DFT results

[PBEsol on rescaled r²SCAN geometries] dipalladium silicide (Pd2Si) [P-62m], boron interstitial defect (B_i), B2H6 and H2 partial pressures of 1 bar each, compound formation neglected (remark: not checked against measurements): log10 of the solubility in B atoms per host atom (100 °C) = -6.5